DFT results

Rb2Au2Se3S (Amm2, no. 38); HSE06 (remark: doubtful: it includes the strain energy of another functional's geometry); energy of mixing from RbAuS2 and RbAuSe2 in the P4/mbm structure: 4.114 meV/atom